DFT results

1. BiSn2GaY2 [Amm2, No. 38]: PET-OMAD-S (machine-learned potential) VRH shear modulus G 19.49 GPa, E_Hill 52.85 GPa, isotropic Poisson ratio (VRH) 0.356, polycrystalline longitudinal sound velocity 3.396 km/s, polycrystalline transverse sound velocity 1.605 km/s, elastic-constant Debye temperature T_D 183.0 K
2. SnGe2O6 [C222]: DFT (PBEsol) mean atomic volume 18.3 A^3/atom